First-principles data

Compound	Case	Theory	Remark	Result
EtOH adsorbed on amorphous SiO2 with 4.1 Si-CH3 per nm²	molecular adsorbate, areal density 0.69 nm⁻²	r2SCAN+rVV10	one small patch, and a learned potential made the glass	shortest adsorbate-surface H(ads)···O(surf) contact (non-bonded) 2.34 Å
SiMe2Cl2 adsorbed on amorphous Al2O3 with 7.2 OH per nm²	molecular adsorbate, areal density 0.90 nm⁻²	r2SCAN+rVV10	one small patch, and a learned potential made the glass; the surface is metastable, as it has a lower form; at best metastable, as a reacted form is lower in r2SCAN+rVV10	shortest adsorbate-surface H(ads)···O(surf) contact (non-bonded) 2.14 Å; largest Δd(Si-Cl) on adsorption 0.025 Å; largest Δd(Si-C) on adsorption -0.016 Å
SiMe4 adsorbed on β-Si3N4(0001) with 6.0 OH and 6.0 NH per nm²	molecular adsorbate, areal density 0.67 nm⁻²	r2SCAN+rVV10	the surface is metastable, as it has a lower form	shortest adsorbate-surface H(ads)···O(surf) contact (non-bonded) 2.56 Å
CoCp2 adsorbed on fluorinated wurtzite ZnO(10-10), with 11.9 F per nm²	molecular adsorbate, areal density 0.75 nm⁻²	r2SCAN+rVV10	a self-trapped state could be lower; the gap nearly closes, so it's sensitive to the cell and method; the surface is metastable, as it has a lower form	shortest adsorbate-surface H(ads)···O(surf) contact (non-bonded) 2.11 Å; largest Δd(Co-C) on adsorption -0.107 Å; largest Δd(C-C) on adsorption 0.019 Å
Ru(acac)3 adsorbed on 4H-SiC(0001), with one OH on each top Si atom	coverage 0.56 per nm², intact	r2SCAN+rVV10	an idealized termination	shortest adsorbate-surface H(ads)···O(surf) contact (non-bonded) 2.21 Å; largest Δd(Ru-O) on adsorption 0.034 Å; largest Δd(C-O) on adsorption 0.017 Å; largest Δd(C-C) on adsorption 0.015 Å